Computed values

[transition-state theory on r2SCAN+rVV10] bare Ru(0001), tricarbonyl(trimethylenemethane)ruthenium adsorbed on a full inhibitor layer of (3-aminopropyl)triethoxysilane (bound by APTES → SiC9H22NO3* + ½ H2; 1.3 per nm²), less one molecule per cell,, 1.57 nm² cell, gas at 10 Pa (remark: not checked against measurements; with estimated vibrations): log10 of the equilibrium site occupancy (fraction of sites) by the intact molecule at 250 °C, neglecting reactions = -2.8
[transition-state theory on r2SCAN+rVV10] amorphous HfO2 with 6.7 OH per nm², reaction SiH3Cl → SiH3* + Cl*, 1.19 nm² cell, gas at 10 Pa (remark: this method missed its lab check on sticking probabilities; a lower path may exist; an adduct forms first, over the path's highest saddle; one patch of a glass that a learned potential made; other bonds change too): log10 of the rate constant of the reverse reaction in s⁻¹ at 250 °C = 4.0
[r2SCAN+rVV10] W (110), bare, reaction Hf(NMe2)4 → Hf(NMe2)3* + NMe2* (Hf(NMe2)4 = tetrakis(dimethylamido)hafnium) at a full inhibitor layer of butyltrihydroxysilane (bound by Si(nBu)(OH)3 → SiC4H11O3* + ½ H2; 5.4 per nm²), 1.48 nm² cell (remark: not checked against measurements; a surface atom is drawn up, over an unknown barrier; from a constrained structure, not a true saddle; its electronic state is in doubt): transition-state level, with the zero of energy at the separated reactants = 12.24 eV, activation energy from the adsorbed state = 12.82 eV, ΔE‡ shift of the TS level by the inhibitor (inhibited − uninhibited, best site on each) = 15.83 eV
[transition-state theory on rev-vdW-DF2//r2SCAN+rVV10] TiN(100) (clean surface), Mo(CO)6 adsorbed on a full inhibitor layer of trichloro(propyl)silane (bound by Si(nPr)Cl3 → SiC3H7Cl2* + Cl*; 1.7 per nm²), 1.78 nm² cell, gas at 10 Pa (remark: not checked against measurements; with estimated vibrations): log10 of the equilibrium site occupancy (fraction of sites) by the intact molecule at 250 °C, neglecting reactions = -6.7
[rev-vdW-DF2//r2SCAN+rVV10] amorphous SiO2 surface with an OH density of 4.1 nm⁻², reaction [C7H5O2]* + Ru(tmm)(CO)3 → [C7H5O2]Ru(tmm)(CO)2* + CO (Ru(tmm)(CO)3 = tricarbonyl(trimethylenemethane)ruthenium) at a full inhibitor layer of benzoic acid (bound by PhCOOH + OH* → C7H5O2* + H2O; 3.4 per nm²), less one molecule per cell,, 1.45 nm² cell (remark: not checked against measurements; an unconfirmed saddle; one patch of a glass that a learned potential made; the slab has a lower form): transition-state level, with the zero of energy at the separated reactants = 1.04 eV, activation energy from the adsorbed state = 1.80 eV